Simulation summary

With DFT (r2SCAN), we obtain for CsRbTl$_2$Cl$_6$ (F$\bar{4}$3m) a formation energy of -1.52 eV/atom.